Simulation summary

| compound | symmetry | case | functional | result |
|---|---|---|---|---|
| Ca-Ni-Sn compound Ca$_{2}$NiSn$_{2}$ | C2/m | Ni$_{\mathrm{Sn}}^{0}$ center (9-fold site), 30-atom cell | r²SCAN | DOS within ~0.4 eV of E$_{F}$ 0.535 states/eV per atom |
| Nb-Au compound NbAu$_{2}$ | P6/mmm | (10$\bar{1}$0) face, 16.0 Å film | r²SCAN | DOS within ~0.2 eV of E$_{F}$ 0.645 states/eV per atom |
| FeCo4Ni8 | C2/m | (100) surface, 3.9 Å film | EAM (force field) | γ$_{surf}$ 2.21 J/m² |
| lanthanum palladium nickel arsenide La$_{2}$PdNi$_{3}$As$_{4}$ | P$\bar{4}$m2 | - | MACE-MPA-0 (machine-learned potential) | atomic volume 17.9 Å³/atom |
| Mg4Pt5Sn6 | Cm | neutral Mg vacancy (site 4 of 4), 45-atom cell | HSE06 | DOS within ~0.4 eV of E$_{F}$ 0.351 states/eV per atom |
| Sc$_{4}$SbTe$_{3}$ | Cmmm | Vac$_{\mathrm{Sb}}^{0}$ center, 32-atom cell | PBEsol | DOS within ~0.4 eV of E$_{F}$ 0.640 states/eV per atom |
| V-Ni compound VNi | P4/nmm | (100) face, 8.8 Å film | r²SCAN+rVV10 | γ$_{surf}$ 3.31 J/m² |
| Ir-Al compound Ir$_{4}$Al | I4/m | (110) face, 8.5 Å film | PBEsol | work function 5.26 eV |